Computed values

Within MACE-MPA-0 (machine-learned potential), hexagonal In3Pt2PdU3 (P-6, #174) is found to have an average volume per atom of 21.9 Å³ per atom.

orthorhombic Sc2SiSe (Cmcm, #63) was studied in PBEsol, where its average volume per atom equals 18.6 Å³ per atom.

Within MACE-MPA-0 (machine-learned potential), FeNiGa6 (Pmn21) is found to have an average volume per atom of 16.1 Å³ per atom.

RbO4Br (Pnma) was studied in MACE-MPA-0 (machine-learned potential), where its average volume per atom equals 19.9 Å³ per atom.

Ag7Mn (P-1) was studied in r2SCAN, where its average volume per atom equals 17.1 Å³ per atom.

monoclinic Sc6SiS5 (C2/m, #12) was studied in PET-OMAD-S (machine-learned potential), where its average volume per atom equals 17.6 Å³ per atom.

Within HSE06, hexagonal InRuZr6Si (P-6, #174) is found to have an average volume per atom of 20.7 Å³ per atom.

tetragonal AlNiS2 (I-42d, #122) was studied in MACE-MPA-0 (machine-learned potential), where its average volume per atom equals 17.9 Å³ per atom.